Simulation summary

GeSe glass, reaction Ge-Se + CH3OH → Ge-OCH3 + H-Se of one molecule with one Ge-Se bond, at one 2.42 Å bond picked as typical, with the attacked Ge bonded to 3 Se and 1 Ge, and the leaving Se to 2 Ge at an angle of 93° to the bond, before the molecule comes | r²SCAN+rVV10 (remark: a learned potential made the glass) | net Bader charge of the germanium atom under attack 0.64 e | net atomic charge of the leaving Se from Bader analysis -0.57 e